DFT results

r²SCAN+rVV10 predicts that a lone Co adatom on the Ga-alloyed Mo(110) surface, with Ga in 25% of top-layer sites (remark: this method missed its lab check on metal adatoms; the added element's arrangement is assumed) has an E_ads (vs. isolated atom, negative = bound) of -3.968 eV.

r²SCAN+rVV10 gives an isolated In adatom on Al(111) (remark: this method missed its lab check on metal adatoms) an E_ads (vs. isolated atom, negative = bound) of -2.408 eV.